intermetallic Y₃Cu₂Ga (space group P3̄m1, #164) / r2SCAN / magnetic moment per atom: 0.00 μ_B/atom